Computed values

formula & system & theory & remark & ΔE_des of the etch product [eV] \\
\hline
fluorinated monoclinic HfO2(-111), with 18.3 F per nm² & reaction Hf(THF)2* + 4 F* → Hf vacancy + HfF4(THF)2(g) at a top Hf atom (originally bonded to 6 F; already out on the surface, 6.3 Å from its lattice site), in a rebuilt form of the surface, 1.31 nm² cell & ωB97M-V//r2SCAN+rVV10 & not checked against measurements; the surface has many rebuilt forms, and lower ones may exist; the surface is metastable, as it has a lower form & 4.05 \\
SnF4 (001) & reaction SnH3* + F* → Sn vacancy + SnH3F(g) at a top Sn atom (originally bonded to 6 F), cell area 1.65 nm² & RPBE//r2SCAN+rVV10 & not checked against measurements; a state may be metastable & 1.39 \\
(111) surface of nickel with one adatom & reaction Ni(hfac)* → Ni(hfac)(g) at the added Ni atom (originally bonded to 3 Ni), cell area 1.30 nm² & r2SCAN+rVV10 & not checked against measurements & 3.45 \\
HfF4 (100) & reaction Hf(dmae)3* + F* → Hf vacancy + HfF(dmae)3(g) (dmae = 2-dimethylaminoethoxide) at a top Hf atom (originally bonded to 6 F), cell area 1.52 nm² & RPBE//r2SCAN+rVV10 & not checked against measurements; a state may be metastable & -0.46 \\
InF3 (01-12) & reaction In(SCH3)2* + F* → In vacancy + InF(SCH3)2(g) at a top In atom (originally bonded to 6 F), cell area 1.17 nm² & rev-vdW-DF2//r2SCAN+rVV10 & not checked against measurements & 3.89 \\
LaF3 (0001) & reaction La(tfac)2* + F* → La vacancy + LaF(tfac)2(g) (tfac = trifluoroacetylacetonate) at a top La atom (originally bonded to 9 F), cell area 1.33 nm² & r2SCAN+rVV10 & not checked against measurements; a state may be metastable & 5.78 \\
CoCl2(10-14) with one added CoCl2 unit & reaction Co(OCH3)2* → Co(OCH3)2(g) at the added Co atom (originally bonded to 4 Cl), 1.49 nm² cell & RPBE//r2SCAN+rVV10 & not checked against measurements; its electronic state is in doubt & 0.60 \\
clean CuO(111) & reaction CuCl2(PMe3)2* + 2 H* (on O) → Cu vacancy holding 2 H + CuCl2(PMe3)2(g) at a top Cu atom (originally bonded to 3 O), cell area 1.39 nm² & rev-vdW-DF2//r2SCAN+rVV10 & not checked against measurements; a state is an ion pair, not a neutral adsorbed molecule; a state may be metastable; an electron also moves, which the equation doesn't show; another spin state is close in energy; its electronic state is in doubt; r2SCAN+rVV10 distorts this crystal's cell & 2.25 \\
ZnF2(110) & reaction Zn(dmae)* + F* → Zn vacancy + ZnF(dmae)(g) (dmae = 2-dimethylaminoethoxide) at a top Zn atom (originally bonded to 5 F), 1.65 nm² cell & ωB97M-V//r2SCAN+rVV10 & not checked against measurements & 4.78 \\
pristine β-Ga2O3(010) & reaction GaCl3(N2H4)* + 3 H* (on O) → Ga vacancy holding 3 H + GaCl3(N2H4)(g) at a top Ga atom (originally bonded to 3 O), cell area 1.37 nm² & rev-vdW-DF2//r2SCAN+rVV10 & not checked against measurements; a state may be metastable; the surface is metastable, as it has a lower form & 3.30 \\
5-fold site on the ScF3(100) surface & reaction Sc(CH3COO)* + 2 F* → Sc vacancy + ScF2(CH3COO)(g) at a top Sc atom (originally bonded to 5 F), cell area 1.62 nm² & HSE06-D3(BJ)//r2SCAN+rVV10 & not checked against measurements; includes a rearrangement of the surface; the vacancy's form may be peculiar to r2SCAN+rVV10 & 6.18 \\
(111) face of β-PbF2 & reaction PbH2* → Pb vacancy + PbH2(g) at a top Pb atom (originally bonded to 7 F), cell area 1.35 nm² & HSE06-D3(BJ)//r2SCAN+rVV10 & not checked against measurements; a state may be metastable; may include a rearrangement of the surface; the vacancy's form may be peculiar to r2SCAN+rVV10 & 1.97 \\
BaF2 (111) & reaction Ba(NMe2)* + F* → Ba vacancy + BaF(NMe2)(g) at a top Ba atom (originally bonded to 7 F), cell area 1.48 nm² & ωB97M-V//r2SCAN+rVV10 & not checked against measurements & 5.70 \\
sixfold-coordinated site on GaF3(01-12) & reaction Ga(HCOO)2* + F* → Ga vacancy + GaF(HCOO)2(g) at a top Ga atom (originally bonded to 6 F), cell area 2.01 nm² & r2SCAN+rVV10 & not checked against measurements; a state may be metastable & 5.65 \\
CuCl(110) & reaction Cu(SCH3)* → Cu vacancy + Cu(SCH3)(g) at a top Cu atom (originally bonded to 3 Cl), 1.60 nm² cell & rev-vdW-DF2//r2SCAN+rVV10 & not checked against measurements; the whole slab distorted, so it may not be the real surface & 3.29 \\
bare (0001) surface of α-Al2O3 & reaction Al(SCH3)3* + 3 H* (on O) → Al vacancy holding 3 H + Al(SCH3)3(g) at a top Al atom (originally bonded to 3 O), cell area 1.37 nm² & HSE06-D3(BJ)//r2SCAN+rVV10 & not checked against measurements & 7.03 \\
fluorinated (110) face of rutile-phase SnO2 carrying 9.3 fluorine atoms per square nanometer & reaction Sn(dmae)3* + F* → Sn vacancy + SnF(dmae)3(g) (dmae = 2-dimethylaminoethoxide) at a top Sn atom (originally bonded to 5 O and 1 F), cell area 1.29 nm² & RPBE//r2SCAN+rVV10 & not checked against measurements; a state may be metastable; crowded by its periodic images; sensitive to the slab's thickness & 0.00 \\
CaF2 (111) & reaction Ca(NMe2)* + F* → Ca vacancy + CaF(NMe2)(g) at a top Ca atom (originally bonded to 7 F), cell area 1.52 nm² & RPBE//r2SCAN+rVV10 & not checked against measurements & 3.75 \\
α-AlF3(11-20) & reaction Al(HCOO)3* → Al vacancy + Al(HCOO)3(g) at a top Al atom (originally bonded to 5 F), 1.39 nm² cell & RPBE//r2SCAN+rVV10 & not checked against measurements; a state may be metastable & 2.95 \\
amorphous ZrF4 & reaction Zr(py)* + 4 F* → Zr vacancy + ZrF4(py)(g) (py = pyridine) at a top Zr atom (originally bonded to 6 F), 1.39 nm² cell & r2SCAN+rVV10 & not checked against measurements; one site of one small amorphous model & 3.47 \\
glassy HfOF2 & reaction HfI3* + F* → Hf vacancy + HfFI3(g) at a top Hf atom (originally bonded to 6 F), cell area 1.39 nm² & rev-vdW-DF2//r2SCAN+rVV10 & not checked against measurements; a state may be metastable; one site of one small amorphous model & 1.88 \\
α-phase PdCl2(110) & reaction Pd(en)* + 2 Cl* → Pd vacancy + PdCl2(en)(g) (en = ethylenediamine) at a top Pd atom (originally bonded to 4 Cl), cell area 1.55 nm² & RPBE//r2SCAN+rVV10 & not checked against measurements & 0.78 \\
fluorinated bixbyite In2O3(111) with 3.4 F/nm² & reaction In(en)* + 3 F* → In vacancy + InF3(en)(g) (en = ethylenediamine) at a top In atom (originally bonded to 3 O and 3 F), cell area 1.78 nm² & rev-vdW-DF2//r2SCAN+rVV10 & not checked against measurements & 4.86 \\
chlorine-terminated m-HfO2(-111) with a Cl surface density of 9.2 nm⁻² & reaction Hf(NH2)2* + 2 Cl* → Hf vacancy + HfCl2(NH2)2(g) at a top Hf atom (originally bonded to 4 O and 3 Cl), cell area 1.31 nm² & r2SCAN+rVV10 & not checked against measurements; includes the strain of a crowded layer; may include a rearrangement of the surface & 3.18 \\
(110) surface of tungsten with one adatom & reaction W(CO)3* → W(CO)3(g) at the added W atom (originally bonded to 4 W), cell area 1.77 nm² & r2SCAN+rVV10 & not checked against measurements; a state may be metastable & 7.69 \\
MgF2 (110) & reaction Mg(dmae)* + F* → Mg vacancy + MgF(dmae)(g) (dmae = 2-dimethylaminoethoxide) at a top Mg atom (originally bonded to 5 F), cell area 1.58 nm² & RPBE//r2SCAN+rVV10 & not checked against measurements & 3.85 \\
clean CoO(100) & reaction Co(CF3COO)2* + 2 H* (on O) → Co vacancy holding 2 H + Co(CF3COO)2(g) at a top Co atom (originally bonded to 5 O), cell area 1.42 nm² & r2SCAN+rVV10 & not checked against measurements; a structure isn't fully relaxed; includes a rearrangement of the surface & 3.88 \\
(111)-oriented bixbyite Y2O3 with a clean surface & reaction YCl3(CO)* + 3 H* (on O) → Y vacancy holding 3 H + YCl3(CO)(g) at a top Y atom (originally bonded to 5 O), cell area 1.94 nm² & r2SCAN+rVV10 & not checked against measurements; a state may be metastable & 6.91 \\
MgCl2 (10-14) & reaction Mg(acnac)2* → Mg vacancy + Mg(acnac)2(g) (acnac = 4-iminopent-2-en-2-olate) at a top Mg atom (originally bonded to 5 Cl), cell area 1.56 nm² & RPBE//r2SCAN+rVV10 & not checked against measurements & 0.17 \\
glassy HfF4 & reaction Hf(OCH3)3* + F* → Hf vacancy + HfF(OCH3)3(g) at a top Hf atom (originally bonded to 6 F), cell area 1.39 nm² & RPBE//r2SCAN+rVV10 & not checked against measurements; one site of one small amorphous model & 1.02 \\
CuCl2(001) & reaction Cu(CNCH3)2* + 2 Cl* → Cu vacancy + CuCl2(CNCH3)2(g) at a top Cu atom (originally bonded to 4 Cl), 1.67 nm² cell & rev-vdW-DF2//r2SCAN+rVV10 & not checked against measurements; a lower magnetic state may exist; a state may be metastable; another spin state is close in energy; its electronic state is in doubt & 2.36 \\
bare MgO(100) & reaction Mg(SCH3)2* + 2 H* (on O) → Mg vacancy holding 2 H + Mg(SCH3)2(g) at a top Mg atom (originally bonded to 5 O), 1.41 nm² cell & RPBE//r2SCAN+rVV10 & not checked against measurements; a state may be metastable & 1.97 \\